Calculated properties

crystal & symmetry & case & theory & result \\
\hline
ZnMgGe$_3$Te$_5$ & R3m & - & an independent-particle absorption spectrum (r2SCAN, shifted to HSE06's gap) & theoretical absorption onset relative to the band gap 0.07 eV; refractive-index anisotropy at 589 nm 1.126; index of refraction at 589 nm 5.86 \\
TiP2O7 & P21/c & (12-1) surface & r2SCAN+rVV10 & E$_{vac}$ − E$_{VBM}$ 9.1 eV \\
Sn$_8$Pd$_8$Mg$_7$Tm & F$\bar{4}$3m & - & r²SCAN & minimum plasma energy over polarizations 5.04 eV; intermediate-to-maximum principal plasma frequency ratio 1; integrated solar absorptance A$_{sol}$ of an optically flat surface 25 %; visible light transmittance of a film 10 nm thick 68 %; Q$_{LSP}$ (−ε′/ε″) at 633 nm 3.13; reflectance R at λ = 633 nm 85 % \\
Ag2TiMoO6 & R3 & - & r2SCAN+U & cell volume per atom 12 Å³/atom \\
tin hypothiodiphosphate & R$\bar{3}$ & - & HSE06+D3 & total magnetic moment per atom 0.0 μ_B/atom \\
In$_2$BaCsP$_3$O$_{12}$ & P2$_1$3 & temperature: 300 & Boltzmann equation in PET-MAD, on a structure that the potential relaxed and DFT didn't & average phonon thermal conductivity at 300 K from Boltzmann transport with an ML potential 0.93 W/m·K; lattice thermal conductivity along the most conductive direction at 300 K from the Boltzmann transport equation with a machine-learned potential 0.93 W/m·K; lowest principal lattice thermal conductivity (LTC) at 300 K from a phonon BTE calculation with a machine learning potential (MLP) 0.93 W/m·K; max-to-min anisotropy ratio of the phonon thermal conductivity at 300 K from BTE calculations with a machine-learned force field 1.00; isotopically pure mean κ$_L$ at 300 K (MLIP, BTE) 0.93 W/m·K; MLIP-predicted mean relative line width of the phonon modes at 300 K from the Peierls-Boltzmann equation 5.28 % \\
Ga$_3$InAu$_4$O$_8$ & P6$_3$/mmc & - & r²SCAN & modulus of rigidity (G) 53 GPa; Young modulus 143 GPa \\
AlMgBi$_2$La$_2$Sr$_5$O$_9$ & Cmmm & - & r²SCAN & cell volume per atom 19 Å³/atom \\